Au4MgCa2Sr [R-3m]
functional: r2SCAN
energy of formation: -0.72 eV per atom